Calculated properties

At the RPBE at r2SCAN's lattice level, silicon on the gallium site next to zinc on the gallium site (SiGa–ZnGa) in hexagonal gallium nitride (charge 0, C1 symmetry, local vibrational mode: the highest of 8, mainly a stretch of N-Si) shows a mode frequency (harmonic) of 827 cm⁻¹. At the PBEsol level, the band of the Si-H stretch of SiH bonded to three Si (the higher in wavenumber of 2 such; 3 modes per cell) at the reacting site after the step GaCl3(g) → GaCl2* + Cl* (at two bonded surface atoms (bare Si and bare Si)) on otherwise H-terminated Si(110) (1.3 nm² surface cell) (remark: the product may have lower forms) shows an intensity-weighted band center in the harmonic approximation of 2107 cm⁻¹. According to PBEsol, the band of the symmetric C-H stretch of CH3 bonded to N (6 modes per cell) at the reacting site after the step Ge-O-H* + Hf(NMe2)4 → Ge-O-Hf(NMe2)3* + HNMe2 (earlier: GeCl4 binds at O-H and loses Cl as HCl, then H2O replaces the grafted group's Cl with OH, releasing HCl (three times)) on α-cristobalite SiO2(101) with 4.9 single silanols per nm² (1.6 nm² cell) (remark: such values missed their lab check in r2SCAN+rVV10; the product may have lower forms) has an intensity-weighted band center in the harmonic approximation of 2872 cm⁻¹. According to r2SCAN+rVV10, the band of the torsion of NH2 bonded to Hf (2 modes per cell) at the reacting site after the step N-H* + N-Hf(NH2)3* → (N)2Hf(NH2)2* + NH3 (earlier: HfCl4 binds at N-H and loses Cl as HCl, then NH3 replaces the grafted group's Cl with NH2, releasing HCl (three times)) on β-Si3N4(0001) with NH2 and NH coverages of 6.0 and 6.0 nm⁻² (1.5 nm² surface cell) (remark: such values missed their lab check in r2SCAN+rVV10; the product may have lower forms; less sure, as it couples to atoms that were held) has an intensity-weighted band center in the harmonic approximation of 415 cm⁻¹ and a harmonic frequency ω of the deuterated analog (D for H) of 296 cm⁻¹. According to r2SCAN+rVV10, the band of the bend of SiH bonded to three Ru (the lower in wavenumber of 2 such; one mode per cell) at the reacting site after the step SiH3(NiPr2) → SiH3* + NiPr2* on bare Ru(0001) (1.0 nm² cell) (remark: such values missed their lab check in r2SCAN+rVV10; the product may have lower forms) has a harmonic normal-mode frequency of 565 cm⁻¹. According to PBEsol, the band of the O-H stretch of hydrogen-bonded OH bonded to two Hf (3 modes per cell) at the reacting site before the step N-H* + HfCl4 → N-HfCl3* + HCl on aminated monoclinic-phase HfO2(001) surface with 3.8 nm⁻² bridging NH2 plus 3.8 nm⁻² bridging OH (1.1 nm² surface cell) (remark: such values missed their lab check in r2SCAN+rVV10) has an intensity-weighted band center in the harmonic approximation of 2796 cm⁻¹. According to rev-vdW-DF2, the band of the C-C stretch of CH3 bonded to C (mixed with the rock of CH3 bonded to N; the highest in wavenumber of 3 such; one mode per cell) at the reacting site after the step Hf(NEtMe)4 → Hf(NEtMe)3* + NEtMe* on bare Ge(100), with buckled dimers (p(2×2)) (1.3 nm² cell) (remark: the product may have lower forms) has a harmonic normal-mode frequency of 1076 cm⁻¹. At the rev-vdW-DF2 level, the band of the bend of OH bonded to Ga and Mo (one mode per cell) at the reacting site before the step O-MoO2Cl* + H2O → O-MoO2(OH)* + HCl (earlier: MoO2Cl2 binds at O-H and loses Cl as HCl) on a-InGaZnO4 with 6.9 surface OH sites per nm² (1.2 nm² surface cell) (remark: such values missed their lab check in r2SCAN+rVV10; one small patch, and a learned potential made the glass) shows a harmonic normal-mode frequency of 878 cm⁻¹.